{"compound": "YCu₃Ga₂ intermetallic", "space_group": "Cmmm, No. 65", "method": "r2SCAN", "Ga 4p orbital occupancy per atom": 2.7, "DOS-weighted average of E − EF over occupied Ga 4p states [eV]": -3.42}
{"compound": "lanthanum vanadium nitride (LaVN₃)", "space_group": "P1, No. 1", "method": "r2SCAN", "N 2p orbital occupancy per atom": 3.9, "occupied N 2p band center relative to the valence band maximum [eV]": -3.32}
{"compound": "barium lanthanum yttrium telluride (Ba₃La₃YTe₈)", "space_group": "R-3m, No. 166", "method": "r2SCAN+rVV10", "Ba 5p orbital occupancy per atom": 6.0, "DOS-weighted average of E − EF over occupied Ba 5p states [eV]": -14.57, "La 5d orbital occupancy per atom": 2.0, "La 4f orbital occupancy per atom": 0.2, "DOS-weighted average of E − EF over occupied La 4f states [eV]": -2.76, "Y 4d orbital occupancy per atom": 1.8}
{"compound": "scandium zirconium germanide (ScZr₂Ge₂)", "space_group": "P4/mbm, No. 127", "method": "r2SCAN", "Sc 3d orbital occupancy per atom": 1.8, "DOS-weighted average of E − EF over occupied Sc 3d states [eV]": -1.39, "Zr 4d orbital occupancy per atom": 3.2, "DOS-weighted average of E − EF over occupied Zr 4d states [eV]": -1.86, "Ge 4s orbital occupancy per atom": 1.3, "DOS-weighted average of E − EF over occupied Ge 4s states [eV]": -8.92}
{"compound": "strontium iridium palladium arsenide (Sr₂Ir₃PdAs₄)", "space_group": "P-4m2, No. 115", "method": "r2SCAN", "As 4p orbital occupancy per atom": 3.7, "DOS-weighted average of E − EF over occupied As 4p states [eV]": -4.35}
{"compound": "iron gallium fluoride (FeGaF₆)", "space_group": "R-3, No. 148", "method": "r2SCAN+U", "Fe 3d orbital occupancy per atom": 5.5, "occupied Fe 3d band center relative to the valence band maximum [eV]": -4.98, "Ga 4s orbital occupancy per atom": 0.4, "occupied Ga 4s band center relative to the valence band maximum [eV]": -5.79, "Ga 4p orbital occupancy per atom": 0.5, "occupied Ga 4p band center relative to the valence band maximum [eV]": -3.47}
{"compound": "Tl2BaSn2S4", "space_group": "C2/m", "method": "r2SCAN+rVV10", "Tl 6s orbital occupancy per atom": 1.8, "occupied Tl 6s band center relative to the valence band maximum [eV]": -5.48, "Tl 6p orbital occupancy per atom": 1.1, "Ba 5p orbital occupancy per atom": 6.0, "occupied Ba 5p band center relative to the valence band maximum [eV]": -13.30, "Sn 5s orbital occupancy per atom": 1.5}
{"compound": "Zr₂CS MAX phase", "method": "r2SCAN", "Zr 4d orbital occupancy per atom": 2.9, "DOS-weighted average of E − EF over occupied Zr 4d states [eV]": -3.67, "C 2p orbital occupancy per atom": 3.3, "DOS-weighted average of E − EF over occupied C 2p states [eV]": -3.59, "S 3p orbital occupancy per atom": 4.6, "DOS-weighted average of E − EF over occupied S 3p states [eV]": -5.21}